Computed values

gas-phase dissociative electron attachment e⁻ + SiH2(NMe3) → SiH(NMe3)⁻ (as loosely held pieces) + H / CCSD(T)//ωB97X-D3(BJ) (remark: not checked against measurements; a ground state's spin is unsure) / minimum energy thermochemically required for the reaction at 0 K: 3.25 eV
wurtzite AlN with 12.5% Ca and 12.5% Ge on the cation sublattice, zero stress, one Al36Ca6Ge6N48 special quasirandom structure (SQS) / HSE06 (remark: the same calculation in r2SCAN+rVV10 missed its lab check) / electromechanical coupling coefficient k_t²: 6.2 %
hexagonal TaN in P-6m2, WC-type crystal, [10-10] tensile test, cell otherwise free to relax / r2SCAN / lateral strain ε_lat parallel to [-12-10] at 1% axial extension: -0.3 % / lateral strain ε_lat parallel to [-12-10] at 2.5% axial extension: -0.6 % / lateral strain ε_lat parallel to [-12-10] at 5% axial extension: -1.1 % / lateral strain ε_lat parallel to [-12-10] at 7.5% axial extension: -1.5 % / lateral strain ε_lat parallel to [-12-10] at 10% axial extension: -1.9 % / lateral strain ε_lat parallel to [-12-10] at 12.5% axial extension: -2.2 %
bare Mo(110) versus methylated amorphous SiO2 (a model of SiOCH), with 2.8 Si-CH3 and 1.4 OH per nm², initial uptake of bis(ethylcyclopentadienyl)ruthenium with no inhibitor, 10 Pa precursor partial pressure / transition-state theory on rev-vdW-DF2//r2SCAN+rVV10 (no better than guessing on published processes) (remark: this method missed its lab check on sticking probabilities; first steps on ideal surfaces, not a film's selectivity; one patch of a glass that a learned potential made; the limits are for a further step that takes 1 s or no time; the slab may have a lower form; this approach missed its lab check on selectivity; uptake on Mo(110) may be too high; uptake on SiOCH may be too high) / lower limit of the common logarithm of the Mo(110)-to-SiOCH uptake-rate ratio at 150 °C: 19.1 / maximum log10 ratio of uptake rates, Mo(110) over SiOCH, at 150 °C (upper bound): 22.0
low-density non-crystalline InGaZnO4 (mass density 4.75 g/cm³), O atom (bonded to 1 In and 2 Ga; 3.80 Å from the defect) at interstitial H (charge +1; as a hydroxyl; nearest metals Zn at 2.4 Å, Zn at 2.4 Å, Ga at 2.7 Å, In at 2.9 Å and Zn at 3.4 Å) / r2SCAN (remark: not checked against measurements; a learned potential made the glass; without the cell's charged background, about 0.2 eV higher per unit of positive charge; with the core hole its sign may differ) / initial-state O 1s core-level binding energy shift relative to the O average in the defect-free film: 0.19 eV / O 1s BE shift (initial state only, same atom, defective minus pristine): 0.06 eV
the product complex of the gas-phase abstraction HfF4 + H → HfF3 + HF, doublet / r2SCAN-D4//ωB97X-D3(BJ) (remark: not checked against measurements; strong spin-orbit coupling is left out) / enthalpy at 298 K with respect to the infinitely separated reactants: 63.1 kJ mol⁻¹
scission of the germanium–oxygen bond in GeF3-OSiH3 (a molecular model for the oxide of SiGe) by HCl in water, microsolvated by 3 additional H2O, c(preassociated etchant) = 1 mol/L, associative path / ωB97M-V/SMD//B3LYP-D4 (remark: this method missed its lab check) / electronic energy of the reactant complex relative to the isolated reactants: -20.8 kJ mol⁻¹ / electronic energy of adduct IM1 with respect to the separated reactants: -88.9 kJ mol⁻¹ / electronic energy of the second transition state relative to the separated reactants (Ge-O forms and H transfer): -72.0 kJ/mol / electronic energy change on forming the second intermediate (an adduct) from the isolated reactants: -103.7 kJ mol⁻¹ / ΔE(TS3, H transfer) relative to isolated reactants: -103.2 kJ mol⁻¹ / relative electronic energy of intermediate 3 (adduct, separated reactants as zero): -106.7 kJ mol⁻¹
HfO2/SiO2 on Si0.75Ge0.25(001) strained to Si, Si atom (bonded to 3 Si at 2.34 to 2.35 Å and 1 Ge at 2.41 Å; 2.4 Å from the defect's centre; 6.0 Å into the Si0.75Ge0.25 from the Si0.75Ge0.25/SiO2 interface at the channel's lower face) at interstitial H (charge -1; 7.5 Å into the Si0.75Ge0.25 from the Si0.75Ge0.25/SiO2 interface at the channel's lower face) in a stack / r2SCAN ΔSCF on HSE06 geometries (remark: atoms' shifts narrowly missed their lab check; one small model of the interface; the alloy is an ordered stand-in; the frozen core made Si's shifts 12% too large in test molecules) / Si 2p CLS vs. the same atom with the defect absent: -0.30 eV
Ti at the Ir(111)/α-quartz SiO2(0001) coincidence interface with O-terminated SiO2, one solute atom per 0.83 nm², with SiO2 strained -0.4% and -0.4% to fit a 13:4 surface-cell match at 13.9° rotation / RPBE (remark: the same calculation in r2SCAN missed its lab check; an idealized interface, with no sites tried inside the SiO2; the partner has distorted; the fracture surfaces are metastable; the bare oxygen-rich face may have a lower form) / Rice-Wang strengthening energy per solute atom (positive = strengthening, negative = embrittling), solute remaining on the Ir surface: 1.83 eV
the reaction CH3C(C)C(CH2)(CH3)O* → CH3C(C)C(CH)(CH3)O* + H* on Ru(0001) / optB88-vdW//rev-vdW-DF2 (remark: not checked against measurements) / ΔrE for separately adsorbed species: 0.01 eV
surface reaction SiH2Br2_ads → SiHBr2_ads + H_ads on C54-type TiSi2(131) terminated by both Si and Ti atoms (axis convention a < b < c) / harmonic transition-state theory on rev-vdW-DF2 (remark: this method missed its lab check on barriers; the barrier may be too low, as DFT didn't follow the whole path; it probably has a faster way to split) / lg(k_rev/s⁻¹) at 300 °C, site-normalised, unit coverages: 5.9 / log10 of the probability of reaction per surface impingement from the gas at 300 °C: 0.0
orthorhombic TiSi in Pnma, unsupported Ø 0.82 nm nanowire with [001] axial orientation, made, 18 atoms/cell, cell formula Ti9Si9, 300 K, I ∥ wire axis, site-projected within atomic spheres / r2SCAN (remark: magnetic here, unlike the bulk, perhaps spuriously; very sensitive to the Fermi level; a lower magnetic state may have been missed) / relative contribution of under-coordinated atoms to the ballistic conductance: 91.0 %
MeNH2 adsorbed on bare anatase TiO2(101), adsorbed without dissociation, 0.86/nm² / r2SCAN+rVV10 / energy of adsorption, negative when adsorption is favorable: -1.47 eV
fluorinated monoclinic ZrO2(001), with 7.5 bridging F per nm², after adsorbing 0.9 HF per nm², removal of one surface atom as ZrF4(g), surface area of 1.07 nm² per cell / rev-vdW-DF2//r2SCAN+rVV10 (remark: not checked against measurements; an upper bound) / minimum removal energy over the sites sampled, any ligands coming from the surface: 4.34 eV
missing O atom with F added, near the boundary of amorphous Al2O3 on amorphous InGaZn4O7, distance from interface 1 into the amorphous Al2O3: 0.2 Å / HSE06 (remark: one site in one model; a nearby site is lower; a lower state of another sort isn't counted; a lower structure may be missing; not checked against measurements) / binding energy versus interstitial F 7.0 Å into amorphous InGaZn4O7, positive if bound, p-type limit with EF at the a-InGaZn4O7 VBM: -1.12 eV / E_bind (> 0 if bound) relative to interstitial F 7.0 Å into amorphous InGaZn4O7, EF at mid-gap (a-InGaZn4O7): 1.36 eV / binding energy relative to interstitial F 7.0 Å into amorphous InGaZn4O7, bound positive, Fermi level at the amorphous InGaZn4O7 conduction band edge: 1.44 eV
H substituting for Se in free-standing monolayer InSe / HSE06 (remark: a lower bound, as the guest's own compounds aren't counted; not checked against measurements) / defect formation energy in the neutral charge state, In-rich limit, H2 gas as the H reservoir: 1.74 eV / defect formation energy in the neutral charge state, Se-rich limit, H2 gas as the H reservoir: 3.03 eV
4H polytype of SiC (P6₃mc) with aluminum substituted for 2.78% of its carbon atoms (1.3×10²¹ dopants per cm³), periodically repeated neutral dopants, k site coordinated by 4 Si, r2SCAN lattice constants of the pristine host, site symmetry 3m, no SOC / r2SCAN (remark: not checked against measurements; another form is close in energy, and other methods may prefer it) / calculated mean energy of the lowest majority-spin impurity band in the gap (above the valence band edge): 0.73 eV / calculated bottom of the lowest majority-spin impurity band in the gap (above the valence band edge): 0.43 eV / calculated top of the lowest majority-spin impurity band in the gap (above the valence band edge): 1.15 eV / electron filling of the lowest-lying majority-spin impurity band within the bandgap: 100 % / share on Al of the lowest majority-spin impurity band in the gap: 21 % / share on Al's neighbors of the lowest majority-spin impurity band in the gap: 33 %
missing O atom with H added, near the boundary of amorphous Al2O3 on amorphous In3GaZn2O8, distance from interface 2 into the amorphous In3GaZn2O8: 0.6 Å / TASK (remark: one site in one model; the passivant doesn't stay bonded at the defect; the same calculation in HSE06 missed its lab check) / thermodynamic charge-state transition energy (+3/+1) measured from the valence band top of amorphous In3GaZn2O8: 1.00 eV
amorphous SiO2 with 4.1 OH per nm², reaction O-Si(nPr)Cl2* + H2O → O-Si(nPr)Cl(OH)* + HCl (co-reactant's ligand exchange; following O-H* + Si(nPr)Cl3 → O-Si(nPr)Cl2* + HCl; the grafted Si is bonded to one O of the surface), 1.45 nm² cell / transition-state theory on RPBE//r2SCAN+rVV10 (remark: r2SCAN+rVV10 missed its lab check on barriers; a lower path may exist; one patch of a glass that a learned potential made) / log10 of the gas-surface reaction rate in s⁻¹ per free site at a reactant gas pressure of 1 Torr and 100 °C: -11.2 / log10 of the gas-surface reaction rate in s⁻¹ per free site at a reactant gas pressure of 1 Torr and 200 °C: -8.6 / log10 of the gas-surface reaction rate in s⁻¹ per free site at a reactant gas pressure of 1 Torr and 300 °C: -6.9 / log10 of the gas-surface reaction rate in s⁻¹ per free site at a reactant gas pressure of 1 Torr and 400 °C: -5.7
V_O defect in the interface region of a-SiO2 on a-InGaZnO4, interface model 2, 2.1 Å into the amorphous InGaZnO4 from interface 2, total charge +1, reaction: H in the O vacancy → the vacancy + H on a nearby anion / r2SCAN (remark: one path at one site in one model; an end point may not be fully relaxed; may include a change elsewhere in the stack; the reactants have a lower arrangement; the end differs between HSE06 and r2SCAN; only H's modes are counted; not checked against measurements) / ΔE_ZPE‡ (forward, H): -0.060 eV / ZPE correction to the forward barrier (D): -0.043 eV / ZPE(transition state) − ZPE(final state) for hydrogen: -0.192 eV / ZPVE correction to the reverse reaction barrier with D: -0.136 eV / ZPE correction to the reaction energy (H): 0.132 eV / ΔE_ZPE (reaction, D): 0.093 eV
substrate-free film with 6 layers of cations cut parallel to (100) from a theta-phase Al2O3 crystal (C2/m), indexed on a 11.8 × 2.9 × 5.6 Å cell, 2×1 cell, with 2 × (O replaced by 2 F) on each face per 33 Å² cell / r2SCAN+rVV10 (remark: not checked against measurements) / tensile surface stress along the 5.81 Å in-plane lattice vector (compression negative): -3.37 N/m / diagonal component of the surface stress tensor perpendicular to the 5.81 Å lattice vector (tension taken as positive): -6.35 N/m / absolute shear surface stress along the 5.81 Å lattice vector: 0.01 N/m
amorphous In-Zn-O with In:Zn = 1:2, O atom (bonded to 4 Zn; 3.39 Å from the defect) at an O vacancy holding two H (charge +2; as one H on metal and a hydroxyl; the missing O was bonded to 2 In and 2 Zn; nearest metals Zn at 2.0 Å, In at 2.1 Å, In at 2.6 Å, Zn at 3.0 Å and Zn at 3.0 Å) / LAK on r2SCAN geometries (remark: such values missed their lab check; a learned potential made the glass) / electric quadrupole coupling constant C_Q of the O-17 nucleus: 2.87 MHz
c-Si, substitutional Ni dopant, charge -1, spin 1/2, about Cs symmetry, nucleus: Si with 4 Si at 2.36 to 2.39 Å, 3.86 Å from the atom with the most spin, mean of 2 alike / PBEsol on HSE06 geometries (remark: not the lowest state that a search found; the ground state is unsure) / atomic spin population (Voronoi partitioning): 0.004 electrons
the reaction O2* → 2 O* on Ni/Si-terminated NiSi(010) (axes b < a < c) / RPBE//rev-vdW-DF2 (remark: it probably has a faster way to split; no saddle was found on the path) / energy of the highest point on the proposed path relative to the adsorbed reactant: 0.00 eV / maximum energy along the proposed reaction path, relative to the gas-phase reactant: -2.56 eV